Calculated properties

We ran r²SCAN-D4//ωB97X-D3(BJ) on the gas-phase dissociative ionization e⁻ + Y(OH)(OEt)2 → Y(OH)(OEt)⁺ + OEt + 2 e⁻ (remark: not checked against measurements; a structure keeps a stray imaginary mode) and found that its thermochemical threshold energy at 0 K is 9.94 eV. We ran r²SCAN-D4//ωB97X-D3(BJ) on the gas-phase dissociative electron attachment e⁻ + Co(EtCp)(OH) → Co(OH) + EtCp⁻ (remark: not checked against measurements) and found that its thermochemical threshold energy at 0 K is 1.86 eV. When the gas-phase dissociative ionization e⁻ + SnCl2(NMe2) → SnCl2⁺ + NMe2 + 2 e⁻ is calculated with CCSD(T)//ωB97X-D3(BJ) (remark: not checked against measurements), the thermochemical threshold energy at 0 K is 11.06 eV. We ran CCSD(T)//ωB97X-D3(BJ) on the gas-phase ion-pair formation e⁻ + GaCpMe2 → GaMe2⁺ + Cp⁻ + e⁻ (remark: not checked against measurements) and found that its thermochemical threshold energy at 0 K is 7.18 eV. When the gas-phase dissociative ionization e⁻ + SeMe(OtBu) → Se(OtBu) + CH3⁺ + 2 e⁻ is calculated with CCSD(T)//ωB97X-D3(BJ) (remark: not checked against measurements), the thermochemical threshold energy at 0 K is 12.32 eV. We ran B2GP-PLYP-D3(BJ)//ωB97X-D3(BJ) on the gas-phase electron-impact process CoCl2·thf + e⁻ → CoCl2 + thf⁺ + 2 e⁻ (thf: tetrahydrofuran) (remark: not checked against measurements) and found that its thermochemical threshold energy at 0 K is 10.40 eV. We ran PBE0-D3(BJ)//ωB97X-D3(BJ) on the gas-phase ion-pair formation e⁻ + SnCl2(NMe2) → SnCl2⁻ + NMe2⁺ (rearranged) + e⁻ (remark: not checked against measurements) and found that its thermochemical threshold energy at 0 K is 5.33 eV. When the gas-phase dissociative electron attachment e⁻ + Ti(SiMe3)(OMe)3 → Ti(SiMe3)(OMe)2 + OCH3⁻ is calculated with ωB97M-V//ωB97X-D3(BJ) (remark: not checked against measurements), the thermochemical threshold energy at 0 K is 2.87 eV. When the gas-phase dissociative ionization e⁻ + Ti(NMe2)(OH) → Ti(OH) + NMe2⁺ (rearranged) + 2 e⁻ is calculated with ωB97M-V//ωB97X-D3(BJ) (remark: not checked against measurements; a ground state's spin is unsure), the thermochemical threshold energy at 0 K is 9.29 eV. We ran CCSD(T)//ωB97X-D3(BJ) on the gas-phase dissociative electron attachment e⁻ + SnMe2(NMe2) → SnMe2⁻ + NMe2 (remark: not checked against measurements) and found that its thermochemical threshold energy at 0 K is 0.86 eV. When the gas-phase dissociative ionization e⁻ + Ta(CH2SiMe3)Cl4 → TaCl4 + CH2SiMe3⁺ (rearranged) + 2 e⁻ is calculated with r²SCAN-D4//ωB97X-D3(BJ) (remark: not checked against measurements), the thermochemical threshold energy at 0 K is 9.06 eV. We ran PBE0-D3(BJ)//ωB97X-D3(BJ) on the gas-phase dissociative electron attachment e⁻ + AlCl2(hmds) → AlCl(hmds)⁻ + Cl (hmds: bis(trimethylsilyl)amido) (remark: not checked against measurements) and found that its thermochemical threshold energy at 0 K is 3.29 eV. We ran CCSD(T)//ωB97X-D3(BJ) on dissociative electron ionisation of an isolated HfCl3(O2CH) molecule giving neutral HfCl2(O2CH), Cl⁺ and 2 outgoing electrons (remark: not checked against measurements) and found that its thermochemical threshold energy at 0 K is 18.09 eV. We ran B2GP-PLYP-D3(BJ)//ωB97X-D3(BJ) on the gas-phase dissociative electron attachment e⁻ + Mg(OH)(acac) → Mg(acac) + OH⁻ (acac: acetylacetonato) (remark: not checked against measurements) and found that its thermochemical threshold energy at 0 K is 3.14 eV. We ran PBE0-D3(BJ)//ωB97X-D3(BJ) on the gas-phase ion-pair formation e⁻ + CoCp(C2Me2) → CoCp⁻ + MeC≡CMe⁺ + e⁻ (C2Me2: 2-butyne) (remark: not checked against measurements; a ground state's spin is unsure; a structure keeps a stray imaginary mode) and found that its thermochemical threshold energy at 0 K is 10.40 eV. When the gas-phase dissociative electron attachment e⁻ + Hf(GeH3)(NMe2)3 → Hf(NMe2)3 + GeH3⁻ is calculated with ωB97M-V//ωB97X-D3(BJ) (remark: not checked against measurements), the thermochemical threshold energy at 0 K is 1.56 eV. We ran CCSD(T)//ωB97X-D3(BJ) on the gas-phase ion-pair formation e⁻ + AcOtBu → CH3C(O)OC(CH3)2⁺ + CH3⁻ + e⁻ (parent molecule: tert-butyl acetate) (remark: not checked against measurements) and found that its thermochemical threshold energy at 0 K is 10.02 eV. When the gas-phase ion-pair formation e⁻ + Se(NHMe)(NEtMe) → Se(NEtMe)⁻ + NHMe⁺ (rearranged) + e⁻ is calculated with CCSD(T)//ωB97X-D3(BJ) (remark: not checked against measurements), the thermochemical threshold energy at 0 K is 6.49 eV. We ran PBE0-D3(BJ)//ωB97X-D3(BJ) on the gas-phase dissociative electron attachment e⁻ + SbH2(OSiMe3) → SbH2⁻ + OSiMe3 (remark: not checked against measurements) and found that its thermochemical threshold energy at 0 K is 1.97 eV. When the gas-phase dissociative electron attachment e⁻ + LaCl2(NEtMe) → LaCl2 + NEtMe⁻ is calculated with CCSD(T)//ωB97X-D3(BJ) (remark: not checked against measurements), the thermochemical threshold energy at 0 K is 3.25 eV. When the gas-phase dissociative ionization e⁻ + Ti(OMe)3(OSiMe3) → Ti(OMe)2(OSiMe3)⁺ + OCH3 + 2 e⁻ is calculated with B2GP-PLYP-D3(BJ)//ωB97X-D3(BJ) (remark: not checked against measurements), the thermochemical threshold energy at 0 K is 10.59 eV. We ran ωB97M-V//ωB97X-D3(BJ) on the gas-phase dissociative ionization e⁻ + As(NHMe)3 → As(NHMe)2 + NHMe⁺ (rearranged) + 2 e⁻ (remark: not checked against measurements) and found that its thermochemical threshold energy at 0 K is 8.69 eV. We ran ωB97M-V//ωB97X-D3(BJ) on the gas-phase dissociative ionization e⁻ + ZrCl3(dmae) → ZrCl2(dmae) + Cl⁺ + 2 e⁻ (dmae: 2-dimethylaminoethoxo) (remark: not checked against measurements) and found that its thermochemical threshold energy at 0 K is 17.93 eV. When the gas-phase dissociative ionization e⁻ + SnMe(NMe2) → SnMe + NMe2⁺ (rearranged) + 2 e⁻ is calculated with ωB97M-V//ωB97X-D3(BJ) (remark: not checked against measurements), the thermochemical threshold energy at 0 K is 8.43 eV. When the gas-phase ion-pair formation e⁻ + Nb(tBu)F4 → Nb(tBu)F3⁺ + F⁻ + e⁻ is calculated with r²SCAN-D4//ωB97X-D3(BJ) (remark: not checked against measurements), the thermochemical threshold energy at 0 K is 9.01 eV. We ran PBE0-D3(BJ)//ωB97X-D3(BJ) on the gas-phase dissociative ionization e⁻ + W(CO)4(py) → W(CO)4 + pyridine⁺ + 2 e⁻ (py: pyridine) (remark: not checked against measurements) and found that its thermochemical threshold energy at 0 K is 10.73 eV. We ran PBE0-D3(BJ)//ωB97X-D3(BJ) on the gas-phase dissociative electron attachment e⁻ + SeMe(tBu) → SeMe + tBu⁻ (remark: not checked against measurements) and found that its thermochemical threshold energy at 0 K is 2.59 eV. When the gas-phase dissociative electron attachment e⁻ + Hf(NMe2)3(OSiH3) → Hf(NMe2)3 + SiH3O⁻ is calculated with r²SCAN-D4//ωB97X-D3(BJ) (remark: not checked against measurements), the thermochemical threshold energy at 0 K is 2.88 eV. When the gas-phase dissociative ionization e⁻ + Zr(OMe)4(NHMe2) → Zr(OMe)4 + HNMe2⁺ + 2 e⁻ is calculated with ωB97M-V//ωB97X-D3(BJ) (remark: not checked against measurements), the thermochemical threshold energy at 0 K is 8.90 eV. When the gas-phase dissociative ionization e⁻ + SiMe3(CH2tBu) → SiMe2(CH2tBu)⁺ + CH3 + 2 e⁻ is calculated with CCSD(T)//ωB97X-D3(BJ) (remark: not checked against measurements), the thermochemical threshold energy at 0 K is 9.85 eV. When the gas-phase ion-pair formation e⁻ + Sc(NH2)(OiPr)2 → Sc(OiPr)2⁺ + NH2⁻ + e⁻ is calculated with ωB97M-V//ωB97X-D3(BJ) (remark: not checked against measurements), the thermochemical threshold energy at 0 K is 9.10 eV. When the gas-phase ion-pair formation e⁻ + Co(CO)2(NO)(py) → Co(CO)2(NO)⁻ + pyridine⁺ + e⁻ (py: pyridine) is calculated with ωB97M-V//ωB97X-D3(BJ) (remark: not checked against measurements; spin-contaminated), the thermochemical threshold energy at 0 K is 8.63 eV.